the gas-phase reaction Al(C2H5)2(acac) → Al(CH3C(O)CHC(CH2)O)(C2H5) + C2H6 (acac: acetylacetonate) was studied in rev-vdW-DF2//PBE0-D3(BJ) (remark: the same calculation in ωB97M-V missed its lab check on main-group barriers), where its activation enthalpy ΔH‡ at 298 K, one step equals 198.5 kJ mol⁻¹.